First-principles data

With r2SCAN + T-matrix and Boltzmann transport, we obtain for Cd on In's site in bixbyite In2O3 in Ia-3 (C2-symmetric In site, charge -1, no free-carrier scattering, 1e20 defects/cm³) (remark: this method missed its lab check on dopants that give free carriers; the defect's scattering is probably a little low) a lattice thermal conductivity κL at room temperature including only the force-constant perturbation of the defect of 12.9 W/m-K. With r2SCAN+rVV10, we obtain for single Cd atom on free-standing ML 1T-TiS2 with a top-bottom S vacancy pair at the shortest possible separation (remark: not checked against measurements; the empty opening is metastable; assumes that the spin changes freely) a barrier to cross the sheet from its landing position of 1.85 eV. Calculations on substitutional C on the Al site in InAl3As4 in P-43m (alloy with an ordered atomic arrangement) with DD-RSH-CAM yield a shortest C–As bond length, q = +1 of 2.10 angstrom, a displacement of C from the lattice site in charge state +1 of 0.02 angstrom, a shortest C–As bond length, q = 0 of 2.15 angstrom, a displacement of C from the lattice site in charge state 0 of 0.01 angstrom, a shortest C–As bond length, q = -2 of 1.96 angstrom and a displacement of C from the lattice site in charge state -2 of 1.63 angstrom. With DD-r2SCAN, we obtain for substitutional Ti on the Si site neighboring a vacancy on the Si sublattice in 4H-SiC (on a hexagonal Si lattice site and a quasi-cubic Si lattice site, respectively, total spin moment 3 μB in the -1 charge state and 2 μB in the -2 charge state) (remark: the same atoms are lower as another defect; the spin is unsure) a double acceptor level (-/2-) above Ev of 2.32 eV and a double acceptor level (-/2-) below Ec of 1.18 eV. Calculations on the reaction W-O + H2S → W-SH + H-O of one molecule with one W-O bond in WO3 with an amorphous structure (single 1.94 Å bond picked for low TS energy, attacked W 5-fold coordinated by O, leaving O 2-fold coordinated by W, bond angle at that O 105°) with rev-vdW-DF2 on r2SCAN+rVV10 geometries (remark: the same calculation in r2SCAN+rVV10 missed its lab check on reaction energies; a learned potential made the glass; other bonds change too; its cells are open ones, with large voids; the search is unsure in glasses with a metal; the attacked bond doesn't fully break; counted from a lower form of the glass) yield an energy change on reaction, starting from the free gas and the gas-free glass (negative when favoured) of -0.69 eV. With r2SCAN ΔSCF on HSE06 geometries, we obtain for a Ga atom (bonded to 2 N at 2.18 to 2.21 Å with an angle of 94°; 2.6 Å from the defect's centre; 0.2 Å into the GaN from the interface at the Ga face (0001) of GaN) at an N vacancy with added O (charge -1; 1.4 Å into the GaN from the interface at the Ga face (0001) of GaN) in a stack of SiO2 on the polar faces of GaN (remark: atoms' shifts narrowly missed their lab check; one small model of the interface) a Ga 2p core-level shift (CLS) referenced to the same atom in the defect-free cell of -1.83 eV. With HSE, we obtain for substitutional F on the O site neighboring substitutional Ga on the Hf site in HfZrO4 in Pc (polar orthorhombic phase, Hf and Zr in alternate (001) planes, charge +1, spin 1/2, on the O site with 2 Hf and 1 Zr at a mean 2.11 Å, about C1 symmetry, nucleus: Ga with 5 O at 1.89 to 2.05 Å, part of the defect, 2.02 Å from the atom with the most spin) (remark: a lower, rearranged state exists; the isotropic part lacks core polarization) a ⁶⁹Ga principal hyperfine coupling constant (smallest in magnitude) of -73.4 MHz, a ⁶⁹Ga principal hyperfine coupling constant (second largest in magnitude) of -73.9 MHz and a ⁶⁹Ga A-tensor eigenvalue of largest magnitude of -76.9 MHz. Calculations on a Ga atom (with a share of the trapped electrons; neighbours O at 1.85, 1.95 and 2.01 Å; nearest metal In at 2.55 Å; 2.34 Å from the defect) at an O vacancy holding one H (charge -1; as H on metal; the missing O was bonded to 2 In, 1 Ga and 1 Zn; nearest metals In at 1.7 Å, Zn at 2.2 Å, Ga at 2.3 Å, In at 3.1 Å and Ga at 3.4 Å) in amorphous In-Ga-Zn oxide (In:Ga:Zn = 2:3:1) with HSE06 on r2SCAN geometries (remark: such values missed their lab check; a learned potential made the glass; it may ionize in a larger cell; metals trap two of the electrons, and in HSE06 such forms are almost never as stable as charge +1) yield a ⁷¹Ga C_Q of -28.0 MHz and a η (EFG) of 0.41. With rev-vdW-DF2, we obtain for the band of the Rh-C stretch of C bonded to Ni, O and Rh (mixed with the skeletal bend at Ni bonded to three C and three Rh; one mode per cell) at the reacting site after the step Ni(CO)4 → Ni(CO)3* + CO* on bare (111)-oriented Rh (1.0 nm² supercell) (remark: such values missed their lab check in r2SCAN+rVV10; the product may have lower forms) a harm. freq. of 434 cm^-1. With r²SCAN, we obtain for S bound to the Al vacancy in PtAl2 in Fm-3m (S coordinated by 4 Pt and 6 Al, vacancy formation energy included, S from H2S releasing H2, removed Al referenced to elemental Al) (remark: not checked against measurements) an E_sol (no ZPE) of 1.76 eV and a solution energy E_sol including zero-point energy of 1.66 eV. With r2SCAN molecular dynamics, we obtain for the recoil ejection of F from the surface of TiN(111), with a full layer of F in the places of the next N (F atom 0.02 Å below the topmost atom, with 3 F-Ti bonds to the surface, 7.286 eV recoil along the outward surface normal, 0.93 nm² cell, 0 K, single trajectory) a fluorine height increase Δh at 6.41 fs of 0.54 angstrom, a fluorine height increase Δh at 13.59 fs of 1.07 angstrom, a fluorine height increase Δh at 20.55 fs of 1.51 angstrom, a fluorine height increase Δh at 30.39 fs of 2.05 angstrom, a fluorine height increase Δh at 42.17 fs of 2.58 angstrom and a fluorine height increase Δh at 53.34 fs of 3.02 angstrom. Calculations on the gas-phase addition reaction of MoOCl3 with Si2H6 giving Mo(SiH3O)(SiH3)Cl3 with ωB97M-V//ωB97X-D3(BJ) (remark: not checked against measurements) yield a ΔH of reaction at 298 K of -64.5 kJ/mol, a Gibbs free energy of reaction at 100 °C and 1 bar of -5.3 kJ/mol, a Gibbs free energy of reaction at 200 °C and 1 bar of 11.7 kJ/mol, a Gibbs free energy of reaction at 300 °C and 1 bar of 28.6 kJ/mol and a Gibbs free energy of reaction at 400 °C and 1 bar of 45.5 kJ/mol. With harmonic transition-state theory on RPBE//rev-vdW-DF2, we obtain for the reaction Al(CH3CH(CH2)CH3)3* → Al(CH3CH(CH2)CH3)2* + CH3CH(CH2)CH3* on Al-terminated θ-CuAl2(001) precovered with 1.6 dmap per nm² (1.83 nm² cell, dmap: 1-dimethylamino-2-propoxide) (remark: the surface itself rearranges; the layer rearranges into a higher form than its reference, and a lower one may exist; may be too fast, as any rise to the separated fragments isn't counted) a log₁₀ of the reaction probability per gas-surface collision at 300 °C, without blocking by the layer of -26.1. Calculations on polar o-ZrO2 with 12.5% of the cations replaced by Sc and 3.12% of the O sites left vacant as compensation (film constrained in plane to the (001) net of the polar phase, biaxially strained by +2%, own lowest-energy orientation, alloy modeled by one Zr28Sc4O62 SQS) with r²SCAN (remark: not checked against measurements) yield a calculated energy gap (counting any defect levels) of 4.1 eV. Calculations on a single W adatom on Ir-substituted Ru(0001) (Ir in 1/4 of the top layer) with r2SCAN+rVV10 (remark: the added element's arrangement is assumed) yield a shortest interatomic distance to Ru at the equilibrium adsorption site (lowest in energy) of 2.31 angstrom, a had at the global-minimum site (zero at the clean surface's outermost atom) of 1.73 angstrom, a Bader partial charge at the energetically preferred site of 0.61 e and a magnitude of the adatom's Hirshfeld magnetic moment (spin only) at the lowest-energy site of 0.00 Bohr magnetons. With r²SCAN, we obtain for an extra Co atom in organosilicate glass (SiCOH) with one methyl group to three Si (Fermi level at mid-gap) (remark: not checked against measurements; the glass is a bond-switching model; a higher charge may be more stable) a charge state with the lowest formation energy of 1 e. With ωB97X-D3(BJ), we obtain for the TS of the protolysis Al(CH3)3(g) + (CH3)2NNH2(g) → Al(CH3N(CH3)NH)(CH3)2(g) + CH4(g) (reaction path with spin multiplicity 1) an interatomic distance R(Al-C) of the cleaving bond of 2.17 angstrom, an order of the breaking aluminum-carbon bond from Mayer analysis of 0.59, an interatomic distance R(H-N) of the cleaving bond of 1.33 angstrom, an order of the breaking hydrogen-nitrogen bond from Mayer analysis of 0.38, a length of the developing aluminum–nitrogen bond of 1.93 angstrom and a Mayer's bond order for the nascent aluminum-nitrogen bond of 0.66. Calculations on the etch step *La + *OH + HCl(g) → *La-Cl + H2O(g) (HCl turning OH into H2O) on hydroxylated hexagonal La2O3(0001), with 10.0 OH per nm² (1.20 nm² supercell) with RPBE//r2SCAN+rVV10 (remark: not checked against measurements; includes a rearrangement after desorption; the surface has many forms, and lower ones may exist; the surface is metastable, as it has a lower form) yield a desorption energy E_des of the volatile product of -0.04 eV. Calculations on AlH2Cp adsorbed on Al/Ru-terminated RuAl(110) with detailed balance with unit sticking on r2SCAN+rVV10//rev-vdW-DF2 (remark: the same calculation in rev-vdW-DF2 missed its lab check on binding energies; an adsorbate's ring lies on the surface, and has nearly left its metal; the slab's lower magnetic state isn't used) yield a log10 k_des(200 °C) in s⁻¹ of -31.9, a log10 k_des(300 °C) in s⁻¹ of -23.1 and a log10 k_des(400 °C) in s⁻¹ of -16.9. With BEEF-vdW on rev-vdW-DF2 geometries, we obtain for an ordered monolayer of the amine C4H11N (R-NH2 → RNH2*, R = butyl) on Ni(111) (clean surface) (4.81 × 10¹⁴ molecules/cm², 1 per cell) (remark: this kind of calculation missed its lab check; such changes were mostly too negative) a work function shift relative to the uncoated surface of -3.06 eV. Calculations on substitutional Ti on the Al site neighboring substitutional Zr on the Al site in wurtzite AlN in P6_3mc (charge -1, spin 1/2, about Cs symmetry, nucleus: Al with 4 N at 1.85 to 1.91 Å, 4.08 Å from the atom with the most spin, mean of 2 alike) with r2SCAN on HSE06 geometries (remark: the ground state is unsure; the isotropic part lacks core polarization) yield an isotropic ²⁷Al HFCC of -8.22 MHz and a ²⁷Al dipolar hyperfine coupling b (A∥ = a_iso + 2b) of 1.35 MHz. Calculations on wz-AlN:Mg,Si with 8.33% Mg and 8.33% Si as percentages of all cation sites ((0001) thin film, in-plane biaxial strain +1%, one Al40Mg4Si4N48 quasirandom supercell, homogeneous ferroelectric switching along the path through the planar h-BN-like configuration) with r2SCAN+rVV10 (remark: not checked against measurements) yield a ferroelectric switching energy barrier of 346.3 meV per formula unit, a ΔE(reversed − initial), same dopant site occupancy of 2.1 meV per formula unit and a Psp (half the switching charge along c) of 130.4 μC/cm². Calculations on Be_Ga at the As core of the perfect 60° dislocation in GaAs in F-43m (Burgers vector 1/2⟨110⟩, line along ⟨110⟩, glide plane (111), core structure: glide set, with a 5/7 ring and a single period, one defect per 16.0 Å of line) with r²SCAN (remark: not checked against measurements; includes the potential of a charged line, which depends on the cell) yield a +1/-1 charge-state transition energy at the dislocation core, referenced to the bulk valence band edge of 0.37 eV. With r²SCAN, we obtain for a Ga atom (neighbours O at 1.85, 1.89, 1.94 and 2.00 Å; H at 1.63 Å; nearest metal Ga at 3.09 Å; 1.63 Å from the defect) at interstitial H (charge -1; as H on metal; nearest metals Ga at 1.6 Å, Zn at 1.8 Å, Ga at 2.8 Å, Ga at 2.9 Å and Ga at 3.0 Å) in amorphous mixed oxide of indium, gallium and zinc in the atomic proportions 1:4:1 (remark: such values missed their lab check; a learned potential made the glass; usually not the lowest form at this charge) a ⁷¹Ga C_Q of 21.9 MHz and a η (EFG) of 0.76. With DD-r2SCAN, we obtain for substitutional F on the O site neighboring substitutional Lu on the Hf site in monoclinic HfO2 (lowest-energy structure taken separately for each charge) (remark: the supercell may bias an open shell's anisotropy; not checked against measurements) a dE_f/dε_∥ ((001) biaxial strain, tension positive, charge state -1, EF = E_VBM) of -115 meV/% and a dE_f/dε (uniaxial stress ∥ [100], tensile ε > 0, q = -1, EF = E_VBM) of -110 meV/%. With PBE0-D3(BJ)/SMD//B3LYP-D4, we obtain for the aqueous cleavage of the Sn-O bond of Sn(OH)3-OGa(OH)2(H2O) (a cluster model of an oxide of In, Ga, Zn or Sn, such as IGZO or ITO) by H2O2 (keeping its O-O bond) (3 further explicit waters, etchant at 1 mol/L, a path on which the metal first binds the new group) (remark: this method missed its lab check; includes the metal's uptake of water; the metal may hold too few waters; forms with a further bridge, which can be much lower, were left out) a Gibbs free energy change at 25 °C from the separated reactants to transition state 1 (Sn-O bond-forming step) of -27.7 kJ/mol, a relative Gibbs energy of intermediate 1 (bond intact, new group other than H2O on the metal center, 25 °C, separated reactants = 0) of -53.7 kJ/mol and a ΔG(separated reactants → TS2) at 25 °C (H transfer) of -43.6 kJ/mol. Calculations on silicon substituting for aluminum near the interface of amorphous Al2O3 on amorphous SiO2 (within a-Al2O3, 4.9 Å beyond interface 2, first shell of 5 O) with TASK (remark: one site in one model; one charge is only metastable; the glass itself may hold the carrier; involves a charge at which the stack's own anions bond to each other; the same calculation in HSE06 missed its lab check) yield a +3/+2 trap level above the valence band edge of amorphous Al2O3 of -0.73 eV. Calculations on gaseous InCl2(NMe3) (name: dichloro(trimethylamine)indium) with binary-encounter-Bethe (BEB) theory on G0W0 levels//ωB97X-D3(BJ) (remark: not checked against measurements) yield an electron kinetic energy at the ionisation cross-section peak (E_peak) of 72 eV. Calculations on the third TS of NH3-promoted hydrolytic Si–N bond scission in aqueous Si(NH2)(OH)2-N(SiH3)2 (a molecular model of silicon nitride) (3 further explicit waters, etchant at 1 mol/L, associative path; at this point: H transfer) with B3LYP-D4/C-PCM yield a Si(central)–N(leaving) bond length of 1.947 angstrom and an absolute value of the imaginary frequency of 502 cm^-1. Calculations on Co at the Ir(111)/bilayer graphene coincidence interface (solute on the Ir site of highest compression, interfacial coverage 1 atom / 0.83 nm², surface cells matched 13:16, rotation 13.9°, graphene strained -0.5% and -0.5%) with r2SCAN+rVV10 (remark: not checked against measurements; an idealized interface, with no sites tried inside the graphene) yield a segregation energy relative to a substitutional site in bulk Ir (negative = favorable segregation) of -0.33 eV. With harmonic transition-state theory on RPBE//rev-vdW-DF2, we obtain for PF2_ads → PF_ads + F_ads on silicon-terminated Mo5Si3(110) a log10 kf(200 °C) in s⁻¹ of 2.9, a log10 kf(300 °C) in s⁻¹ of 4.6, a log10 kf(400 °C) in s⁻¹ of 5.8 and a log₁₀(k_−1/s⁻¹), reverse step, per site with θ = 1 for each reacting adsorbate, T = 300 °C of 3.7. Calculations on the Σ17 (530)[001] symmetric tilt grain boundary in diamond-structure germanium with r²SCAN (remark: from thin grains and few k-points, so it can be tenths of an eV off) yield a calculated gap energy Eg of 0.23 eV.